Relaxed structures from a DFT study of interstitial Cu at the Al core of the 30° Shockley partial in AlAs (F-43m)

They can include metastable forms and reference structures, such as a clean host or a free molecule. Learned potentials proposed many of the starting structures, and made any amorphous part.

The defect in the dipole's cell (Al288As288Cu, charge +2, net moment 1 μB), relaxed in r2SCAN:
577
Lattice="21.4726 -19.6914 0.9582 20.3661 19.6914 -0.876 0 0 16.0645" pbc="T T T"
As 12.515 9.414 -0.375
Al 14.853 10.221 -0.257
Al 28.766 10.242 -0.312
As 17.218 6.14 -0.205
As 24.184 6.134 -0.172
Al 19.541 6.951 -0.171
Al 26.49 6.955 -0.223
As 19.515 9.409 -0.187
As 26.464 9.407 -0.232
Al 21.834 10.224 -0.181
As 14.881 12.691 -0.235
Al 17.217 13.507 -0.159
Al 24.15 13.499 -0.178
As 21.942 2.856 -0.089
Al 17.285 3.686 -0.137
Al 24.246 3.681 -0.112
As 21.836 12.682 -0.148
As 17.275 15.972 -0.073
As 24.171 15.958 -0.103
Al 15.239 0.416 0.04
Al 22.065 0.402 0.035
Al 19.613 16.808 -0.049
As 12.995 -0.46 0.126
Al 26.882 -2.868 0.221
As 31.663 -3.623 0.343
Al 13.016 -2.923 0.28
As 29.341 -6.953 0.388
Al 10.744 -6.305 0.464
Al 31.685 -6.161 0.499
As 10.779 -3.895 0.469
As 8.401 -7.011 0.593
Al 6.104 -2.9 0.709
Al 34.154 -2.877 0.811
As 6.149 -0.428 0.848
Al 3.911 0.444 0.953
Cu 32.13 -1.347 1.086
As 41.258 -0.419 1.053
Al 38.961 0.423 1.112
As 34.288 -0.365 1.208
As 4.237 2.886 1.204
Al 6.598 3.684 1.271
As 6.654 6.145 1.374
Al 34.554 3.77 1.471
As 34.59 6.21 1.509
As 32.235 3.064 1.628
Al 9 6.926 1.555
Al 11.347 10.242 1.614
As 11.44 2.818 1.664
As 13.707 6.137 1.71
Al 29.95 7.017 1.66
As 29.939 9.458 1.676
As 9.597 -0.614 1.755
Al 13.764 3.677 1.784
Al 27.709 3.692 1.842
As 20.707 6.134 1.845
As 27.663 6.147 1.776
Al 16.039 6.951 1.789
Al 23.021 6.95 1.837
As 16.023 9.413 1.764
As 22.993 9.406 1.823
Al 18.352 10.227 1.818
Al 25.306 10.221 1.785
As 25.299 12.676 1.814
As 30.039 -0.436 1.934
As 18.458 2.861 1.894
As 25.416 2.861 1.901
Al 20.773 3.678 1.908
As 18.366 12.689 1.851
Al 20.691 13.509 1.869
Al 23.062 16.804 1.931
As 23.257 -0.423 2.047
Al 25.553 0.409 2.02
As 20.74 15.971 1.952
As 16.308 -0.414 2.103
Al 11.787 0.404 2.054
Al 18.61 0.41 2.058
As 18.754 -16.812 2.2
Al 21.077 -15.984 2.164
As 21.142 -13.526 2.244
As 21.077 -3.692 2.182
Al 16.438 -2.87 2.211
Al 23.389 -2.876 2.188
Al 16.535 -12.678 2.304
Al 23.467 -12.71 2.253
As 16.533 -10.228 2.33
As 23.488 -10.249 2.282
Al 18.848 -9.417 2.284
Al 25.815 -9.442 2.328
As 18.823 -6.961 2.268
As 25.804 -6.98 2.299
Al 14.182 -6.162 2.35
Al 21.138 -6.148 2.252
As 14.14 -3.704 2.308
As 28.056 -3.712 2.273
Al 30.365 -2.908 2.345
Al 28.128 -6.174 2.376
Al 9.565 -3.014 2.395
Al 32.2 0.776 2.401
As 30.495 -10.283 2.471
Al 11.895 -9.444 2.464
As 11.881 -6.999 2.495
As 32.85 -6.96 2.537
Al 7.24 -6.205 2.613
Al 35.198 -6.183 2.73
As 7.254 -3.755 2.667
Al 7.5 0.414 2.735
As 35.258 -3.718 2.83
Al 37.61 -2.886 2.907
As 2.836 -0.422 2.967
Al 0.546 0.422 3.021
As 37.799 -0.425 3.1
Al 35.52 0.414 3.269
As 7.819 2.824 3.265
As 35.662 2.881 3.446
Al 33.437 7.012 3.539
Al 10.189 3.588 3.606
As 10.181 6.072 3.592
As 12.515 9.41 3.645
Al 31.14 3.854 3.69
As 31.105 6.275 3.667
Al 12.511 6.931 3.696
Al 28.779 10.248 3.701
As 14.943 2.856 3.832
As 28.898 2.863 3.832
As 17.211 6.133 3.812
As 24.192 6.137 3.842
Al 19.536 6.949 3.845
Al 26.499 6.963 3.788
As 19.515 9.409 3.828
As 26.472 9.417 3.782
Al 14.851 10.221 3.763
Al 21.836 10.228 3.834
As 14.876 12.69 3.792
Al 24.164 13.511 3.837
As 21.949 2.858 3.925
Al 17.274 3.675 3.883
Al 24.252 3.682 3.903
As 21.847 12.689 3.866
Al 17.21 13.506 3.862
As 24.217 15.975 3.91
Al 22.097 0.405 4.045
Al 29.006 0.401 4.044
As 17.265 15.969 3.955
Al 19.598 16.803 3.973
As 19.801 -0.418 4.059
As 26.712 -0.422 4.052
Al 15.084 0.409 4.077
As 22.22 -16.81 4.165
Al 17.611 -15.98 4.226
Al 24.554 -15.983 4.177
As 17.608 -3.694 4.214
As 24.57 -3.699 4.218
Al 19.913 -2.872 4.183
As 12.747 -0.428 4.19
As 17.671 -13.521 4.297
As 24.626 -13.524 4.264
Al 19.989 -12.7 4.26
Al 26.96 -12.714 4.33
As 20.002 -10.241 4.29
As 26.993 -10.248 4.348
Al 22.323 -9.427 4.287
As 15.356 -6.969 4.341
As 22.306 -6.967 4.268
Al 24.628 -6.158 4.295
Al 17.664 -6.148 4.278
Al 12.957 -2.882 4.3
Al 26.884 -2.874 4.262
As 13.072 -10.244 4.44
Al 15.379 -9.42 4.351
As 29.34 -6.958 4.404
As 31.697 -3.607 4.391
Al 29.328 -9.439 4.456
Al 10.689 -6.145 4.488
Al 31.666 -6.104 4.505
As 10.645 -3.656 4.5
As 8.396 -6.992 4.608
Al 6.175 -2.898 4.72
Al 34.078 -2.865 4.825
As 6.433 -0.432 4.813
Al 4.092 0.413 4.938
Al 32.281 0.685 4.975
As 41.212 -0.424 5.084
Al 38.925 0.42 5.15
As 4.266 2.87 5.21
As 34.407 -0.452 5.266
Al 6.615 3.673 5.27
As 6.662 6.138 5.377
Al 34.575 3.784 5.482
As 34.598 6.222 5.53
Al 9.004 6.927 5.565
Al 11.345 10.253 5.628
As 11.396 2.788 5.705
As 32.286 3.024 5.67
As 13.695 6.117 5.73
Al 29.948 7.026 5.695
As 29.938 9.464 5.7
Al 13.739 3.651 5.81
Al 27.712 3.694 5.826
As 27.661 6.149 5.788
Al 16.03 6.939 5.806
Al 23.022 6.949 5.848
As 16.021 9.403 5.78
As 22.991 9.405 5.837
Al 18.35 10.221 5.833
Al 25.304 10.217 5.799
As 25.294 12.67 5.834
As 18.463 2.862 5.906
As 25.418 2.859 5.914
Al 20.776 3.679 5.92
As 20.708 6.134 5.858
As 18.369 12.684 5.865
Al 20.693 13.507 5.881
Al 23.068 16.809 5.933
As 30.293 -0.373 6.017
Al 18.622 0.409 6.039
Al 25.547 0.406 6.049
As 20.748 15.969 5.959
As 16.327 -0.42 6.055
As 23.251 -0.423 6.075
As 18.748 -16.812 6.218
Al 21.071 -15.98 6.182
As 21.077 -3.691 6.205
Al 16.438 -2.875 6.209
Al 23.389 -2.877 6.208
As 21.141 -13.522 6.26
Al 16.542 -12.673 6.321
Al 23.465 -12.699 6.271
As 23.492 -10.239 6.298
Al 18.85 -9.414 6.304
Al 25.82 -9.429 6.345
As 18.823 -6.959 6.29
As 25.817 -6.964 6.316
Al 14.186 -6.167 6.349
Al 21.139 -6.148 6.271
As 14.141 -3.712 6.285
As 28.119 -3.676 6.289
Al 30.442 -2.818 6.332
Al 11.657 0.389 6.272
As 16.536 -10.223 6.353
Al 11.895 -9.447 6.447
As 11.883 -7.004 6.442
Al 28.144 -6.145 6.387
As 30.496 -10.284 6.485
As 32.838 -6.954 6.538
Al 7.235 -6.216 6.639
Al 9.537 -3.011 6.632
As 7.231 -3.77 6.72
Al 35.182 -6.173 6.75
As 35.231 -3.705 6.843
Al 37.588 -2.883 6.929
As 2.868 -0.415 6.914
Al 0.574 0.422 6.993
Al 7.367 0.439 6.956
As 37.779 -0.422 7.161
As 9.539 -0.605 7.255
Al 35.501 0.454 7.275
As 7.78 2.858 7.302
As 35.675 2.904 7.466
Al 10.165 3.606 7.636
As 10.173 6.085 7.61
Al 33.431 7.023 7.553
Al 31.116 3.778 7.677
As 31.118 6.22 7.679
Al 12.507 6.936 7.711
As 12.514 9.413 7.657
Al 28.766 10.243 7.719
As 14.966 2.859 7.845
As 28.858 2.893 7.848
As 17.217 6.14 7.827
Al 26.491 6.954 7.801
As 19.514 9.409 7.844
As 26.464 9.407 7.797
Al 14.851 10.22 7.777
Al 21.834 10.224 7.849
As 14.879 12.687 7.799
As 21.944 2.856 7.94
Al 17.284 3.686 7.894
Al 24.249 3.68 7.914
As 24.184 6.134 7.857
Al 19.54 6.951 7.859
As 21.836 12.682 7.883
Al 17.214 13.503 7.874
Al 24.15 13.5 7.853
As 24.172 15.958 7.929
Al 29.04 0.454 7.963
As 17.278 15.966 7.959
Al 19.615 16.805 7.985
As 19.762 -0.415 8.079
As 26.751 -0.414 8.058
Al 15.238 0.416 8.071
Al 22.069 0.402 8.062
As 22.23 -16.81 8.172
Al 17.624 -15.974 8.248
Al 24.564 -15.985 8.181
As 17.589 -3.687 8.232
As 24.584 -3.691 8.231
Al 19.898 -2.87 8.198
As 12.993 -0.46 8.158
As 17.677 -13.517 8.315
As 24.63 -13.525 8.271
Al 19.994 -12.697 8.278
Al 26.966 -12.723 8.339
As 20.008 -10.239 8.307
Al 22.328 -9.424 8.305
As 22.312 -6.964 8.284
Al 24.634 -6.152 8.308
Al 17.653 -6.144 8.296
Al 13.015 -2.922 8.312
Al 26.903 -2.869 8.26
As 26.995 -10.253 8.362
Al 15.368 -9.415 8.368
As 15.34 -6.961 8.361
As 29.339 -6.959 8.418
As 31.689 -3.608 8.408
As 13.051 -10.22 8.458
Al 29.328 -9.44 8.469
Al 10.744 -6.305 8.496
Al 31.666 -6.103 8.513
As 10.779 -3.895 8.501
As 8.401 -7.01 8.625
Al 6.104 -2.9 8.741
Al 34.048 -2.858 8.842
As 6.149 -0.428 8.88
Al 3.912 0.444 8.985
As 41.282 -0.423 9.091
Al 38.991 0.417 9.149
As 34.255 -0.399 9.23
As 4.237 2.887 9.236
Al 6.598 3.684 9.303
As 6.654 6.145 9.405
Al 34.58 3.778 9.501
As 34.592 6.216 9.541
Al 9 6.927 9.587
Al 11.346 10.251 9.642
As 11.44 2.818 9.696
As 32.26 3.049 9.696
As 13.707 6.137 9.742
Al 29.946 7.023 9.691
As 29.938 9.463 9.71
As 9.597 -0.613 9.786
Al 13.763 3.677 9.817
As 27.658 6.155 9.806
Al 16.039 6.95 9.822
As 16.024 9.411 9.796
Al 25.305 10.222 9.814
As 25.299 12.677 9.845
As 18.457 2.861 9.924
As 25.411 2.862 9.929
Al 20.771 3.678 9.936
Al 27.7 3.702 9.861
As 20.706 6.134 9.875
Al 23.02 6.951 9.865
As 22.992 9.406 9.854
Al 18.352 10.224 9.85
As 18.368 12.686 9.883
Al 20.692 13.507 9.901
As 30.12 -0.423 10.037
Al 25.551 0.409 10.042
As 20.744 15.968 9.984
Al 23.064 16.804 9.964
As 16.306 -0.414 10.133
As 23.254 -0.422 10.074
Al 11.787 0.404 10.086
Al 18.608 0.41 10.086
Al 32.262 0.679 10.129
As 18.767 -16.814 10.232
Al 21.086 -15.982 10.196
As 21.077 -3.691 10.213
Al 16.437 -2.87 10.242
Al 23.389 -2.876 10.215
As 21.147 -13.523 10.276
Al 16.539 -12.676 10.335
Al 23.471 -12.706 10.286
As 23.492 -10.245 10.315
Al 18.849 -9.416 10.316
As 18.824 -6.961 10.3
As 25.812 -6.971 10.331
Al 21.139 -6.148 10.283
As 14.139 -3.704 10.34
As 28.099 -3.689 10.307
As 16.534 -10.226 10.362
Al 25.819 -9.435 10.358
Al 14.182 -6.161 10.382
Al 28.137 -6.156 10.399
Al 9.565 -3.014 10.428
Al 30.425 -2.86 10.35
As 30.495 -10.283 10.502
Al 11.894 -9.441 10.496
As 11.88 -6.997 10.528
As 32.84 -6.956 10.549
Al 7.24 -6.203 10.644
As 7.254 -3.753 10.699
Al 35.186 -6.177 10.754
As 35.244 -3.709 10.833
Al 7.5 0.415 10.767
Al 37.603 -2.894 10.931
As 2.844 -0.424 11.003
As 37.823 -0.436 11.135
Al 0.557 0.422 11.058
Al 35.551 0.409 11.206
As 7.819 2.824 11.297
As 35.684 2.874 11.468
Al 10.189 3.588 11.639
As 10.182 6.073 11.624
Al 33.436 7.011 11.569
Al 31.104 3.853 11.708
As 31.103 6.272 11.695
Al 12.511 6.933 11.728
As 12.514 9.413 11.674
Al 28.776 10.254 11.732
As 17.212 6.132 11.845
Al 26.492 6.97 11.817
As 26.469 9.422 11.813
Al 14.851 10.222 11.793
As 14.875 12.692 11.814
As 14.944 2.856 11.864
As 28.864 2.883 11.866
Al 17.275 3.674 11.915
Al 24.243 3.685 11.928
As 24.187 6.139 11.872
Al 19.537 6.948 11.877
As 19.516 9.408 11.86
Al 21.837 10.226 11.866
As 21.848 12.688 11.899
Al 17.211 13.503 11.893
Al 24.165 13.51 11.87
As 24.219 15.974 11.943
Al 28.948 0.423 12.023
As 21.942 2.859 11.954
As 17.267 15.966 11.98
Al 19.601 16.802 12.003
As 19.793 -0.419 12.088
As 26.677 -0.425 12.086
Al 15.084 0.409 12.109
Al 22.087 0.406 12.069
As 22.225 -16.81 12.199
Al 24.557 -15.983 12.21
As 17.606 -3.695 12.246
As 24.566 -3.7 12.246
Al 19.91 -2.874 12.212
As 12.747 -0.427 12.222
Al 17.628 -15.978 12.255
As 17.674 -13.52 12.329
As 24.627 -13.523 12.297
Al 19.992 -12.699 12.292
As 20.003 -10.24 12.322
Al 22.324 -9.426 12.319
As 22.306 -6.967 12.3
Al 24.628 -6.159 12.324
Al 17.663 -6.15 12.31
Al 12.957 -2.881 12.333
Al 26.879 -2.876 12.273
Al 26.961 -12.713 12.362
As 26.994 -10.247 12.38
Al 15.378 -9.421 12.382
As 15.354 -6.971 12.374
As 29.339 -6.958 12.432
As 31.697 -3.616 12.415
As 13.07 -10.245 12.472
Al 29.328 -9.439 12.485
Al 10.689 -6.143 12.52
Al 31.666 -6.111 12.521
As 10.645 -3.654 12.533
As 8.394 -6.988 12.64
Al 6.175 -2.898 12.753
Al 34.065 -2.881 12.827
As 6.435 -0.432 12.847
Al 4.096 0.413 12.974
As 41.216 -0.425 13.118
Al 32.229 0.685 13.099
As 34.364 -0.439 13.199
Al 38.931 0.422 13.18
As 4.267 2.87 13.244
Al 6.616 3.674 13.303
As 6.663 6.139 13.41
Al 34.586 3.774 13.495
As 34.593 6.212 13.558
Al 9.005 6.927 13.597
As 11.396 2.788 13.737
As 32.275 3.028 13.672
Al 29.941 7.031 13.721
As 29.935 9.468 13.728
Al 11.347 10.25 13.659
Al 13.74 3.652 13.843
As 13.695 6.118 13.762
As 27.652 6.162 13.82
Al 16.031 6.94 13.838
As 16.021 9.404 13.811
Al 25.304 10.218 13.833
As 18.462 2.861 13.939
As 25.399 2.863 13.943
Al 27.684 3.711 13.858
As 20.708 6.133 13.891
Al 23.022 6.949 13.882
As 22.991 9.404 13.871
Al 18.351 10.221 13.866
As 18.369 12.684 13.897
As 25.294 12.67 13.867
Al 20.694 13.507 13.914
As 30.23 -0.384 14.016
Al 20.776 3.678 13.953
As 20.747 15.969 13.992
Al 23.068 16.809 13.966
As 16.326 -0.421 14.087
As 23.225 -0.426 14.102
Al 18.622 0.409 14.072
Al 25.51 0.41 14.073
Al 21.075 -15.98 14.216
As 21.071 -3.694 14.236
Al 16.438 -2.876 14.242
Al 23.382 -2.879 14.235
As 18.752 -16.812 14.252
As 21.141 -13.522 14.293
Al 23.465 -12.7 14.303
As 23.491 -10.24 14.331
Al 18.848 -9.417 14.336
As 18.82 -6.962 14.322
As 25.816 -6.966 14.348
Al 21.136 -6.151 14.303
As 14.141 -3.712 14.317
As 28.092 -3.681 14.314
Al 30.405 -2.834 14.32
Al 11.658 0.39 14.305
Al 16.539 -12.678 14.352
As 16.533 -10.228 14.384
Al 25.82 -9.431 14.377
Al 14.186 -6.167 14.382
Al 28.143 -6.15 14.413
As 30.497 -10.282 14.515
Al 11.894 -9.447 14.479
As 11.883 -7.004 14.474
As 32.842 -6.95 14.564
Al 7.235 -6.215 14.673
Al 9.537 -3.01 14.665
Al 35.19 -6.177 14.775
As 7.231 -3.77 14.754
As 35.243 -3.702 14.843
As 2.867 -0.415 14.949
Al 37.6 -2.881 14.951
Al 0.571 0.422 15.029
Al 7.368 0.439 14.99
As 37.748 -0.417 15.173
Al 35.463 0.458 15.247
As 9.54 -0.605 15.288
As 7.781 2.859 15.335
As 35.66 2.9 15.494
As 10.174 6.086 15.642
Al 33.429 7.016 15.586
Al 10.166 3.606 15.669
Al 31.092 3.781 15.698
As 31.111 6.222 15.698
Al 12.508 6.935 15.744
As 14.967 2.858 15.877
As 28.837 2.899 15.867
Al 28.976 0.462 15.956
As 19.759 -0.416 16.114
As 26.706 -0.416 16.074
As 22.23 -16.811 16.207
Al 24.564 -15.985 16.214
Al 19.898 -2.871 16.231
Al 17.616 -15.978 16.276
As 17.671 -13.52 16.347
As 24.631 -13.525 16.304
Al 19.99 -12.7 16.31
As 20.004 -10.242 16.338
Al 22.325 -9.427 16.337
As 22.308 -6.968 16.316
Al 24.629 -6.157 16.34
Al 17.651 -6.146 16.328
As 17.589 -3.689 16.264
As 24.57 -3.697 16.261
Al 26.967 -12.723 16.372
As 26.996 -10.252 16.394
Al 15.366 -9.418 16.4
As 15.339 -6.963 16.393
As 13.05 -10.225 16.488
Al 29.331 -9.442 16.501
